First-principles data

A Ga<sub>Al</sub> center in aluminum antimonide (charge-neutral) was studied in DFT-r2SCAN, where its distance from Ga to Sb (the 4 nearest Sb) equals 2.66 Å and its stretching force constant between Ga and Sb (the 4 nearest Sb) equals 4.8 eV/Å².

zinc-blende GaSb (space group F-43m) was studied in DFT-r2SCAN, where its distance from Ga to Sb (the 4 nearest Sb) equals 2.66 Å and its stretching force constant between Ga and Sb (the 4 nearest Sb) equals 5.1 eV/Å².